Relaxed structures from a DFT study of the Se vacancy at the Se core of the 30° Shockley partial in ZnSe (F-43m)

They can include metastable forms and reference structures, such as a clean host or a free molecule. Learned potentials proposed many of the starting structures, and made any amorphous part.

The defect in the dipole's cell (Se287Zn288), relaxed in r2SCAN:
575
Lattice="21.4935 -19.6491 0.9503 20.2659 19.6491 -1.1305 0 0 16.0278" pbc="T T T"
Zn 27.227 10.296 -0.567
Se 10.999 9.365 -0.487
Se 24.937 9.422 -0.462
Se 27.208 12.724 -0.548
Zn 10.983 6.873 -0.409
Zn 24.964 6.986 -0.427
Se 18 9.398 -0.372
Zn 13.321 10.184 -0.411
Zn 20.314 10.233 -0.389
Se 13.341 12.66 -0.424
Se 20.32 12.683 -0.383
Zn 15.675 13.466 -0.369
Zn 22.638 13.558 -0.445
Se 22.673 16.001 -0.398
Zn 22.735 3.685 -0.256
Se 15.715 6.127 -0.337
Se 22.676 6.13 -0.349
Zn 18.026 6.942 -0.326
Zn 18.069 16.751 -0.303
Se 20.45 2.846 -0.217
Zn 15.778 3.669 -0.243
Se 25.241 -0.437 -0.057
Zn 13.637 0.406 -0.069
Zn 20.595 0.397 -0.069
Zn 27.484 0.462 -0.09
Se 11.36 -0.422 -0.004
Se 23.109 -3.71 0.11
Zn 18.43 -2.872 0.077
Zn 25.416 -2.9 0.14
Se 30.189 -3.633 0.245
Zn 11.467 -2.863 0.156
Se 27.856 -6.973 0.289
Se 9.191 -3.69 0.308
Zn 9.248 -6.107 0.375
Zn 30.172 -6.139 0.353
Se 37.216 -3.719 0.644
Zn 32.542 -2.909 0.571
Zn 4.595 -2.304 0.575
Se 32.762 -0.409 0.838
Se 39.701 -0.441 0.781
Zn 3.157 -0.003 0.765
Zn 37.433 0.419 0.84
Se 37.614 2.868 1.05
Se 2.928 2.616 1.217
Zn 33.092 3.805 1.184
Se 33.07 6.223 1.234
Zn 30.735 0.675 1.393
Se 30.76 3.042 1.44
Zn 5.224 3.514 1.424
Zn 28.413 7.049 1.43
Se 28.402 9.473 1.416
Zn 26.013 13.652 1.415
Zn 7.531 6.866 1.509
Zn 23.773 10.254 1.543
Se 9.936 2.805 1.65
Se 12.205 6.111 1.608
Se 26.138 6.162 1.571
Se 14.505 9.39 1.598
Se 21.471 9.402 1.611
Zn 16.826 10.202 1.628
Se 16.834 12.661 1.632
Se 23.751 12.692 1.551
Zn 19.161 13.486 1.626
Zn 21.531 16.786 1.629
Zn 12.241 3.64 1.705
Zn 26.166 3.727 1.658
Se 19.202 6.124 1.683
Zn 14.521 6.924 1.653
Zn 21.503 6.956 1.652
Se 19.2 15.935 1.691
Se 7.757 -0.463 1.826
Se 23.906 2.849 1.754
Se 16.972 2.856 1.775
Zn 19.271 3.673 1.774
Se 14.828 -0.41 1.944
Se 21.775 -0.436 1.949
Se 28.705 -0.41 1.94
Zn 10.029 0.335 1.933
Zn 17.119 0.405 1.928
Zn 24.056 0.403 1.928
Zn 19.697 -15.974 2.147
Se 19.611 -3.694 2.092
Zn 14.944 -2.858 2.094
Zn 21.918 -2.892 2.098
Se 19.724 -13.514 2.222
Zn 22.066 -12.728 2.243
Se 22.054 -10.26 2.244
Zn 17.417 -9.393 2.238
Se 24.354 -6.987 2.228
Se 17.37 -6.945 2.198
Zn 19.685 -6.15 2.184
Se 12.652 -3.676 2.165
Se 26.629 -3.694 2.167
Zn 28.948 -2.902 2.205
Zn 15.13 -12.63 2.272
Se 15.096 -10.193 2.285
Zn 24.379 -9.462 2.294
Zn 26.668 -6.176 2.276
Zn 12.717 -6.113 2.257
Zn 8.002 -2.807 2.312
Se 26.712 -13.631 2.372
Se 29.023 -10.29 2.386
Zn 10.449 -9.366 2.396
Zn 31.333 -9.448 2.448
Se 31.342 -6.957 2.375
Se 10.417 -6.94 2.368
Zn 33.676 -6.174 2.523
Se 5.67 -3.553 2.526
Se 33.719 -3.692 2.575
Zn 36.078 -2.896 2.65
Zn 40.98 0.384 2.738
Se 1.519 -0.431 2.775
Se 36.232 -0.428 2.821
Zn 33.993 0.473 2.861
Zn 36.503 3.72 3.063
Se 34.166 2.901 3.165
Zn 31.912 7.043 3.251
Se 29.593 6.247 3.42
Zn 27.219 10.311 3.414
Se 27.182 12.744 3.395
Se 6.447 2.786 3.5
Zn 29.558 3.837 3.458
Se 8.722 6.102 3.542
Se 11.017 9.404 3.519
Se 24.935 9.422 3.538
Zn 8.746 3.625 3.622
Zn 11.032 6.926 3.599
Zn 24.964 6.986 3.576
Se 17.99 9.388 3.635
Zn 13.339 10.205 3.594
Zn 20.304 10.212 3.619
Se 13.349 12.677 3.581
Se 20.295 12.657 3.629
Zn 15.683 13.477 3.635
Zn 22.608 13.499 3.574
Se 22.621 15.93 3.63
Se 13.466 2.857 3.732
Se 27.34 2.889 3.667
Zn 22.735 3.684 3.749
Se 15.709 6.123 3.668
Se 22.676 6.129 3.656
Zn 18.021 6.934 3.68
Zn 18.069 16.772 3.698
Se 20.45 2.845 3.788
Zn 15.773 3.664 3.761
Se 11.321 -0.414 3.947
Se 18.3 -0.421 3.944
Se 25.241 -0.437 3.95
Zn 6.818 0.315 3.866
Zn 13.608 0.402 3.912
Zn 20.593 0.396 3.936
Zn 27.484 0.462 3.917
Se 20.849 -16.809 4.132
Zn 23.232 -16.073 4.113
Se 16.124 -3.678 4.106
Se 23.11 -3.71 4.119
Zn 18.427 -2.872 4.082
Zn 25.417 -2.899 4.148
Se 23.22 -13.581 4.227
Zn 18.587 -12.678 4.226
Se 18.57 -10.224 4.24
Zn 20.897 -9.433 4.242
Se 20.857 -6.972 4.195
Zn 23.175 -6.176 4.221
Zn 16.197 -6.124 4.198
Zn 11.457 -2.851 4.154
Se 16.255 -13.483 4.265
Zn 25.546 -12.764 4.34
Se 25.545 -10.281 4.307
Zn 13.933 -9.371 4.293
Se 27.858 -6.971 4.295
Se 13.888 -6.933 4.258
Se 9.177 -3.695 4.285
Se 30.19 -3.631 4.251
Se 11.617 -10.18 4.389
Zn 27.863 -9.461 4.375
Zn 9.234 -6.118 4.368
Zn 30.174 -6.138 4.359
Se 37.219 -3.708 4.648
Zn 32.543 -2.907 4.577
Zn 4.667 -2.846 4.662
Se 39.725 -0.419 4.737
Se 32.761 -0.407 4.841
Zn 37.447 0.418 4.821
Se 4.741 -0.432 4.934
Zn 2.505 0.416 4.869
Se 37.618 2.868 5.05
Zn 33.091 3.808 5.188
Se 33.068 6.226 5.24
Zn 30.735 0.678 5.399
Se 30.759 3.045 5.446
Zn 5.212 3.621 5.424
Zn 28.41 7.055 5.43
Se 28.392 9.48 5.407
Zn 7.535 6.89 5.531
Zn 26.061 13.504 5.457
Se 12.219 6.132 5.621
Se 26.137 6.16 5.575
Se 14.506 9.398 5.607
Se 21.465 9.387 5.619
Zn 16.827 10.203 5.636
Zn 23.769 10.226 5.554
Se 16.825 12.661 5.64
Se 23.754 12.658 5.563
Zn 19.15 13.483 5.637
Zn 21.505 16.774 5.643
Se 9.981 2.844 5.662
Zn 12.282 3.667 5.725
Zn 26.166 3.726 5.664
Se 19.198 6.117 5.689
Zn 14.533 6.934 5.664
Zn 21.5 6.944 5.659
Se 19.175 15.933 5.697
Se 23.906 2.848 5.761
Se 16.968 2.853 5.78
Zn 19.268 3.667 5.78
Se 14.814 -0.408 5.933
Se 28.706 -0.409 5.946
Zn 17.108 0.402 5.927
Zn 24.055 0.402 5.935
Se 7.977 -0.448 5.982
Se 21.773 -0.436 5.955
Zn 10.225 0.405 5.989
Zn 19.702 -15.971 6.137
Se 19.609 -3.694 6.098
Zn 14.936 -2.855 6.096
Zn 21.917 -2.891 6.105
Se 24.323 -16.794 6.181
Se 19.73 -13.513 6.22
Zn 22.075 -12.736 6.229
Se 22.058 -10.264 6.245
Zn 17.416 -9.393 6.243
Se 24.356 -6.991 6.236
Se 17.368 -6.944 6.204
Zn 19.684 -6.149 6.19
Se 12.643 -3.673 6.16
Se 26.63 -3.694 6.174
Zn 28.95 -2.901 6.212
Zn 15.13 -12.629 6.277
Se 15.095 -10.191 6.291
Zn 24.384 -9.468 6.306
Zn 26.669 -6.175 6.283
Zn 12.707 -6.111 6.257
Zn 8.044 -2.86 6.312
Se 26.698 -13.551 6.372
Se 29.027 -10.269 6.399
Zn 10.442 -9.365 6.4
Se 10.405 -6.938 6.366
Se 31.345 -6.948 6.383
Zn 31.338 -9.437 6.459
Zn 33.68 -6.169 6.53
Se 5.775 -3.729 6.637
Se 33.721 -3.686 6.582
Zn 36.079 -2.889 6.655
Se 36.242 -0.421 6.816
Zn 40.84 0.41 6.791
Se 1.338 -0.425 6.869
Zn 33.998 0.473 6.86
Zn 5.911 0.289 7.109
Zn 36.502 3.721 7.062
Se 34.165 2.901 7.168
Zn 31.91 7.044 7.258
Se 6.356 2.759 7.429
Se 29.589 6.253 7.425
Zn 27.232 10.266 7.439
Zn 29.557 3.843 7.464
Se 8.698 6.051 7.548
Se 11.007 9.388 7.527
Se 24.937 9.405 7.549
Se 27.214 12.688 7.45
Zn 8.708 3.542 7.629
Zn 11.006 6.904 7.608
Zn 24.962 6.972 7.585
Se 17.989 9.386 7.643
Zn 13.329 10.196 7.603
Zn 20.302 10.206 7.626
Se 13.341 12.669 7.59
Se 20.289 12.65 7.634
Zn 15.673 13.472 7.645
Zn 22.605 13.482 7.576
Se 22.606 15.912 7.628
Se 13.484 2.861 7.748
Se 27.34 2.89 7.674
Se 15.715 6.126 7.678
Se 22.673 6.121 7.664
Zn 18.025 6.934 7.688
Zn 18.052 16.763 7.712
Se 20.446 2.842 7.796
Zn 15.786 3.669 7.774
Zn 22.732 3.678 7.757
Se 18.292 -0.422 7.948
Zn 13.658 0.408 7.939
Zn 20.587 0.392 7.941
Zn 27.485 0.463 7.924
Se 11.386 -0.413 8.003
Se 25.242 -0.436 7.957
Se 16.118 -3.676 8.109
Se 23.11 -3.709 8.125
Zn 18.422 -2.873 8.088
Se 20.806 -16.787 8.153
Zn 23.168 -15.988 8.183
Zn 18.59 -12.679 8.228
Se 18.571 -10.224 8.244
Zn 20.899 -9.434 8.243
Se 20.858 -6.972 8.199
Zn 23.176 -6.175 8.227
Zn 16.191 -6.123 8.202
Zn 11.472 -2.857 8.165
Zn 25.417 -2.899 8.155
Se 16.257 -13.482 8.268
Se 23.205 -13.523 8.259
Se 25.547 -10.28 8.327
Zn 13.929 -9.368 8.299
Se 27.859 -6.964 8.304
Se 13.881 -6.93 8.261
Se 9.199 -3.698 8.317
Se 30.192 -3.627 8.259
Zn 25.554 -12.767 8.386
Se 11.613 -10.178 8.394
Zn 27.862 -9.452 8.388
Zn 9.245 -6.117 8.383
Zn 30.175 -6.133 8.367
Zn 32.545 -2.903 8.584
Se 37.205 -3.713 8.658
Zn 4.639 -2.835 8.656
Se 32.77 -0.404 8.849
Se 39.669 -0.426 8.789
Zn 37.404 0.423 8.848
Zn 2.54 0.355 8.884
Se 4.744 -0.481 9.023
Se 37.595 2.871 9.063
Zn 33.094 3.807 9.194
Se 33.07 6.225 9.245
Zn 30.741 0.678 9.404
Zn 28.412 7.046 9.447
Se 28.398 9.47 9.439
Se 30.76 3.045 9.45
Zn 5.204 3.481 9.453
Zn 7.52 6.871 9.53
Zn 26.059 13.511 9.478
Se 12.211 6.119 9.624
Se 26.137 6.158 9.587
Se 14.503 9.393 9.613
Se 21.465 9.384 9.626
Zn 16.824 10.2 9.643
Zn 23.77 10.22 9.56
Se 16.824 12.658 9.647
Se 23.755 12.651 9.566
Zn 19.148 13.479 9.643
Zn 21.507 16.767 9.65
Se 9.96 2.807 9.667
Zn 12.252 3.65 9.723
Zn 26.165 3.724 9.673
Se 19.199 6.117 9.699
Zn 14.526 6.928 9.669
Zn 21.501 6.942 9.668
Se 19.175 15.93 9.704
Se 23.905 2.846 9.769
Se 16.972 2.853 9.793
Zn 19.271 3.667 9.79
Zn 17.122 0.403 9.943
Zn 24.053 0.401 9.941
Se 7.935 -0.491 9.971
Se 14.831 -0.408 9.964
Se 21.77 -0.437 9.961
Se 28.71 -0.407 9.953
Zn 10.152 0.332 10.013
Se 19.607 -3.697 10.103
Zn 14.943 -2.856 10.108
Zn 21.915 -2.893 10.111
Se 24.297 -16.827 10.187
Zn 19.67 -15.957 10.159
Se 19.719 -13.501 10.235
Zn 17.418 -9.395 10.25
Se 24.356 -6.984 10.245
Se 17.367 -6.946 10.208
Zn 19.684 -6.153 10.197
Se 12.651 -3.674 10.178
Se 26.631 -3.691 10.182
Zn 28.951 -2.899 10.22
Zn 22.055 -12.704 10.26
Zn 15.133 -12.63 10.283
Se 15.095 -10.192 10.295
Se 22.053 -10.241 10.26
Zn 24.384 -9.459 10.318
Zn 26.67 -6.172 10.293
Zn 12.711 -6.112 10.271
Se 26.705 -13.637 10.392
Se 29.021 -10.285 10.403
Zn 10.445 -9.368 10.411
Se 31.341 -6.954 10.391
Se 10.411 -6.941 10.383
Zn 8.062 -2.834 10.364
Zn 31.332 -9.445 10.465
Zn 33.675 -6.172 10.539
Se 5.776 -3.73 10.644
Se 33.716 -3.689 10.591
Zn 36.073 -2.891 10.668
Se 36.235 -0.424 10.848
Zn 40.838 0.409 10.814
Se 1.333 -0.433 10.892
Zn 33.994 0.474 10.88
Zn 36.499 3.722 11.083
Se 34.162 2.902 11.18
Zn 31.913 7.042 11.265
Se 29.593 6.246 11.437
Se 6.43 2.741 11.51
Zn 29.559 3.836 11.472
Se 11.012 9.397 11.534
Zn 27.227 10.286 11.46
Se 27.203 12.712 11.484
Zn 8.726 3.601 11.624
Se 8.712 6.086 11.554
Zn 11.021 6.916 11.611
Zn 24.964 6.979 11.595
Se 17.988 9.386 11.649
Se 24.936 9.413 11.561
Zn 13.333 10.2 11.61
Zn 20.302 10.207 11.631
Se 13.344 12.672 11.597
Se 20.293 12.651 11.638
Zn 22.61 13.485 11.575
Se 22.622 15.914 11.628
Se 27.34 2.889 11.682
Se 15.709 6.123 11.685
Se 22.675 6.126 11.674
Zn 18.02 6.933 11.695
Zn 15.677 13.474 11.653
Zn 18.059 16.768 11.719
Se 20.45 2.844 11.805
Se 13.468 2.858 11.754
Zn 15.774 3.666 11.78
Zn 22.735 3.682 11.766
Zn 6.826 0.264 11.942
Zn 27.484 0.462 11.929
Se 11.376 -0.423 12.029
Se 18.301 -0.422 11.961
Se 25.241 -0.437 11.963
Zn 13.647 0.407 11.958
Zn 20.594 0.394 11.951
Se 16.125 -3.678 12.119
Se 23.108 -3.709 12.132
Zn 18.427 -2.873 12.096
Se 20.794 -16.787 12.158
Zn 23.152 -15.989 12.176
Zn 18.588 -12.677 12.249
Se 20.856 -6.972 12.211
Zn 23.174 -6.175 12.236
Zn 16.196 -6.125 12.21
Zn 11.482 -2.86 12.188
Zn 25.416 -2.899 12.162
Se 16.255 -13.481 12.28
Se 23.2 -13.526 12.265
Se 25.547 -10.292 12.329
Se 18.569 -10.223 12.256
Zn 13.933 -9.372 12.305
Zn 20.897 -9.435 12.267
Se 27.857 -6.973 12.312
Se 13.888 -6.934 12.27
Se 9.215 -3.719 12.34
Se 30.19 -3.632 12.267
Zn 25.556 -12.782 12.372
Se 11.617 -10.181 12.404
Zn 27.862 -9.464 12.395
Zn 9.246 -6.137 12.404
Zn 30.173 -6.139 12.376
Zn 32.542 -2.908 12.594
Se 37.211 -3.712 12.665
Zn 4.674 -2.879 12.678
Se 39.703 -0.425 12.829
Se 32.763 -0.409 12.861
Zn 2.493 0.399 12.896
Zn 37.431 0.419 12.871
Se 4.721 -0.47 13.004
Se 37.609 2.869 13.076
Zn 33.091 3.806 13.205
Se 33.069 6.224 13.254
Zn 30.736 0.674 13.416
Se 28.401 9.472 13.447
Se 30.759 3.041 13.46
Zn 5.211 3.529 13.468
Zn 7.523 6.863 13.546
Zn 28.414 7.048 13.454
Zn 26.046 13.572 13.51
Se 12.206 6.117 13.633
Se 26.139 6.16 13.595
Se 14.503 9.391 13.621
Se 21.469 9.397 13.634
Zn 23.772 10.243 13.57
Se 23.757 12.679 13.576
Zn 19.155 13.479 13.65
Zn 21.509 16.772 13.643
Se 9.949 2.816 13.673
Zn 12.252 3.649 13.737
Zn 26.167 3.726 13.68
Se 19.201 6.122 13.705
Zn 14.522 6.926 13.679
Zn 21.502 6.952 13.675
Zn 16.824 10.2 13.652
Se 16.829 12.658 13.654
Se 19.184 15.927 13.706
Se 23.907 2.848 13.777
Se 16.971 2.855 13.797
Zn 19.27 3.671 13.796
Zn 24.056 0.403 13.949
Se 14.833 -0.41 13.974
Se 21.774 -0.435 13.97
Se 28.704 -0.411 13.96
Zn 10.16 0.368 14.017
Zn 17.123 0.405 13.952
Se 19.61 -3.694 14.112
Zn 14.95 -2.857 14.118
Zn 21.917 -2.89 14.119
Se 7.893 -0.446 14.115
Se 24.306 -16.811 14.173
Zn 19.691 -15.967 14.184
Se 19.725 -13.51 14.25
Se 17.368 -6.945 14.218
Zn 19.684 -6.149 14.205
Se 12.661 -3.681 14.192
Se 26.628 -3.696 14.188
Zn 28.947 -2.903 14.226
Zn 22.072 -12.742 14.292
Zn 15.13 -12.63 14.293
Se 22.056 -10.268 14.275
Se 15.095 -10.193 14.304
Zn 24.383 -9.472 14.322
Zn 17.416 -9.393 14.259
Se 24.354 -6.994 14.251
Zn 26.667 -6.178 14.298
Zn 12.718 -6.118 14.279
Zn 8.036 -2.852 14.319
Se 26.7 -13.615 14.396
Se 29.022 -10.291 14.414
Zn 10.449 -9.372 14.422
Se 31.341 -6.959 14.399
Se 10.42 -6.946 14.399
Zn 31.331 -9.45 14.476
Zn 33.675 -6.176 14.547
Se 33.719 -3.693 14.599
Se 5.748 -3.647 14.72
Zn 36.077 -2.895 14.676
Se 1.431 -0.446 14.937
Se 36.234 -0.428 14.855
Zn 40.922 0.399 14.852
Zn 33.994 0.472 14.886
Zn 36.5 3.72 15.089
Se 34.163 2.9 15.187
Zn 31.914 7.04 15.274
Zn 5.655 -0.007 15.392
Se 29.594 6.245 15.443
Se 6.298 2.576 15.483
Zn 29.559 3.836 15.48
Zn 8.64 3.464 15.637
Se 8.676 5.996 15.559
Se 27.34 2.888 15.689
Se 13.473 2.857 15.758
Se 18.303 -0.42 15.969
Se 16.128 -3.679 16.13
Se 20.839 -16.799 16.174
Zn 23.237 -16.087 16.248
Se 20.856 -6.972 16.216
Zn 23.174 -6.176 16.239
Zn 16.199 -6.125 16.219
Se 23.22 -13.593 16.294
Se 16.253 -13.483 16.287
Zn 18.585 -12.679 16.255
Se 25.545 -10.297 16.338
Se 18.568 -10.225 16.262
Zn 13.935 -9.372 16.315
Zn 20.895 -9.433 16.266
Se 13.891 -6.934 16.281
Zn 25.552 -12.787 16.388
Se 11.62 -10.184 16.413
Zn 27.859 -9.463 16.399
